compound & symmetry & case & theory & remark & result \\
\hline
the aqueous cleavage of the Si-N bond of Si(SiH3)2(NH2)-NHSiH3 (a cluster model of silicon-rich nitride) by OH⁻ & - & 3 further explicit waters, etchant at 1 mol/L, associative path & r2SCAN-D4/SMD//B3LYP-D4 & this method missed its lab check; in ωB97M-V/SMD it lies below a neighboring minimum, so is no barrier from that side & ΔG‡ of TS4 (H transfer) measured from the separated reactants at 25 °C 27.1 kJ mol⁻¹ \\
second transition state for Si-N bond cleavage in the silicon nitride cluster model Si(OH)3-NHSiH3 by H3PO4 in water & - & 1 further explicit water, etchant at 1 mol/L, associative path; at this point: Si-N breaks & ωB97M-V/SMD//B3LYP-D4 & - & Wiberg bond index (WBI) for the Si-N bond to the departing group 0.18; q_IAO(central Si) 1.91 e; leaving-nitrogen IAO charge -0.99 e \\
the gas-phase silylation MoO2(acac)2 + SiHCl3 → MoO2(SiCl3)(acac) + Hacac & - & Hacac: acetylacetone (enol), acac: acetylacetonate & ωB97M-V//ωB97X-D3(BJ) & not checked against measurements; a far lower saddle may exist & enthalpy of activation at 298 K (singlet pathway, from separated reactants) 204.6 kJ mol⁻¹ \\
α-cristobalite SiO2(101) with 4.9 single silanols per nm² & - & reaction O-Sn(tBu)(NMe2)2* + NH3 → O-Sn(tBu)(NH2)(NMe2)* + HNMe2 (co-reactant's ligand exchange; following O-H* + Sn(tBu)(NMe2)3 → O-Sn(tBu)(NMe2)2* + HNMe2; the grafted Sn is bonded to one O of the surface), 1.63 nm² cell & transition-state theory on HSE06-D3(BJ)//r2SCAN+rVV10 & r2SCAN+rVV10 missed its lab check on barriers; a lower path may exist & log10 surface reaction rate constant (s⁻¹, from the adsorbed state, 300 °C) 3.5; log10 surface reaction rate constant (s⁻¹, from the adsorbed state, 400 °C) 4.7 \\
non-crystalline In–Ga–Zn oxide with [In]:[Ga]:[Zn] = 3:2:1 & - & 24 Ga atoms, sample 7, generated by quenching, no defect introduced & r2SCAN & not checked against measurements; a learned potential made the glass & standard deviation of per-atom Ga 1s binding-energy shifts in the initial-state approximation 0.25 eV; initial-state min(EB) − ⟨EB⟩ for Ga 1s -0.46 eV; highest initial-state Ga 1s core-level shift (CLS) with respect to the atoms' mean binding energy 0.48 eV \\
gallium nitride & - & substitutional magnesium on the gallium site neighboring substitutional zinc on the gallium site, ground-state structure at each charge state q & r2SCAN & not checked against measurements & minimum principal component of the elastic dipole tensor for q = 0 (positive = expansive) 3.2 eV; middle principal value of the elastic dipole tensor Pij at q = 0 (positive = expands the crystal) 3.5 eV; elastic dipole tensor, max. principal value (q = 0, > 0 for expansion) 7.6 eV \\
the reaction Al(CH3CH(CH2)CH3)3* → Al(CH3CH(CH2)CH3)2* + CH3CH(CH2)CH3* on Al-terminated RuAl(100) precovered with 3.7 Cl per nm² & - & 1.61 nm² cell & r2SCAN+rVV10//rev-vdW-DF2 & the same calculation in rev-vdW-DF2 missed its lab check on clean surfaces' barriers & activation energy from the adsorbed reactant 0.84 eV; TS energy vs. gas-phase reactant -1.44 eV; coverage-induced shift of the transition-state energy from its clean-surface value, both relative to the gas phase -0.62 eV \\
monoclinic zirconia & P21/c, no. 14 & substitutional niobium on the zirconium site, charge 0, spin 1/2, about C1 symmetry, nucleus: Nb with 7 O at 2.00 to 2.27 Å, part of the defect and with the most spin & DD-PBE0 on HSE06 geometries & transition-metal guests' couplings missed their lab check; much of the isotropic part may be the PAW potential's error; the PAW potential put a test molecule's isotropic part far off; the orbital term is left out, and may be large & isotropic hyperfine parameter a(⁹³Nb) -232 MHz \\
Ge on Ru's site in amorphous Ru80P20 & - & mean over sites & PBEsol on r2SCAN geometries & the same calculation in r2SCAN missed its lab check; a learned potential made the glass; sites were chosen for an easy hop of the host's atom & Ea(vacancy hop) − Ea(Ru self-hop), from barrier difference minus vacancy binding -0.55 eV \\
wurtzite AlN & P63mc & Ca on Al's site next to Mg on Al's site, charge -1, spin 1/2, about Cs symmetry, nucleus: N with 2 Al at 1.86 Å, 1 Mg at 2.08 Å and 1 Ca at 2.19 Å, with the most spin & r2SCAN on HSE06 geometries & in a test radical the isotropic part was over 25% off the all-electron value & ¹⁴N isotropic hyperfine coupling constant 41.5 MHz; nitrogen-14 anisotropic hyperfine parameter (A∥ − a)/2 34.8 MHz \\
a-HfO2 (6.7 F/nm²) & - & surface O atom (bonded to O and 3 Hf; 4.7 Å below the adsorbate-free surface's top heavy atom; one of 2 alike) beside reacted ClF3 (split into ClF2 (on Hf) and F (on Hf)), surface coverage 0.84 nm⁻² & r2SCAN on r2SCAN+rVV10 geometries & one small patch, and a learned potential made the glass; the surface is metastable, as it has a lower form; other products may be lower; less sure, as electrons probably drifted into a level that the hole pulls down & q_Bader(O) with the core hole (hole charge included) -0.42 e \\
interstitial H near the β-Ga2O3(-201)/a-SiO2 interface & - & z = 5.9 Å into a-SiO2 (z = 0 at interface 2), nearest bonded atoms 1 O at q = +1 and 1 Si at q = -1 & HSE06 & one site in one model; includes a wider rearrangement of the stack; not converged with the cell's size; its depth differs with its charge; this method missed its lab check & ε(+1/-1) above the β-Ga2O3 valence band maximum 3.42 eV; transition level below conduction band of β-Ga2O3 (+1/-1) 0.77 eV; thermodynamic charge-state transition energy (+1/-1) measured from the valence band top of amorphous SiO2 3.96 eV; EC − Et (+1/-1, a-SiO2) 3.51 eV \\